First-principles data

Q: What does r2SCAN+D3(BJ) give for a two-dimensional structure of ordered PtS₀.₂₅SeTe₀.₇₅ (Pm, monoclinic) (2-layer slab)?
A: The cleavage energy is 0.56 J/m².

Task: estimate the MACE-MPA-0+D3(BJ) (machine-learned potential) result for a sheet of Ag2CdP2S6 (C2/c) (1 layer).
Answer: cleavage energy 0.44 J/m²

Q: What does rVV10 give for a two-dimensional structure of PbSnSe₂ (R3m, rhombohedral) (3-layer slab)?
A: The cleavage energy is 1.22 J/m².

Task: estimate the rVV10 result for a sheet of SbS2 (C2/m) (4 layers).
Answer: cleavage energy 0.60 J/m²

Task: estimate the DFT (LDA) result for a sheet of As2Se3 (P-3m1) (2 layers).
Answer: cleavage energy 0.21 J/m²

Q: What does r2SCAN+D3(BJ) give for a two-dimensional structure of TaMoS₂Se₂ (P2/m, monoclinic) (2-layer slab)?
A: The cleavage energy is 0.48 J/m².

Task: estimate the r2SCAN+rVV10 result for a two-dimensional structure of TiMo₂S₆ (Cm, monoclinic) (2-layer slab).
Answer: cleavage energy 0.40 J/m²

Task: estimate the PET-MAD-S 1.6+D3(BJ) (machine-learned potential) result for a two-dimensional structure of HfPtS₄ (C2/m, monoclinic) (1-layer-thick film).
Answer: cleavage energy 0.36 J/m²

Q: What does MACE-MPA-0+D3(BJ) (machine-learned potential) give for a two-dimensional structure of CaOBr (C2/m, monoclinic) (1-layer-thick film)?
A: The cleavage energy is 0.17 J/m².

Q: What does r2SCAN+D3(BJ) give for a sheet of ScAgP2Se6 (P-31c) (2 layers)?
A: The cleavage energy is 0.32 J/m².

Task: estimate the rev-vdW-DF2 result for a sheet of Cu2MoCl6 (R-3) (2 layers).
Answer: cleavage energy 0.28 J/m²

Task: estimate the MACE-MPA-0+D3(BJ) (machine-learned potential) result for a sheet of W2Mo3S6Se4 (Cm) (2 layers).
Answer: cleavage energy 0.53 J/m²

Q: What does MACE-MPA-0+D3(BJ) (machine-learned potential) give for a two-dimensional structure of LiTlCl₄ (C2/m, monoclinic) (1-layer-thick film)?
A: The cleavage energy is 0.19 J/m².

Q: What does rVV10 give for a two-dimensional structure of silicon monotelluride (SiTe) (Cmc2₁, orthorhombic) (2-layer slab)?
A: The cleavage energy is 0.42 J/m².

Task: estimate the rVV10 result for a two-dimensional structure of ordered W₀.₈Mo₀.₂S₁.₄Se₀.₆ (Cm, monoclinic) (1-layer-thick film).
Answer: cleavage energy 0.44 J/m²

Task: estimate the r2SCAN+D3(BJ) result for a two-dimensional structure of ordered ZrSe₀.₅Te₁.₅ (Pm, monoclinic) (1-layer-thick film).
Answer: cleavage energy 0.35 J/m²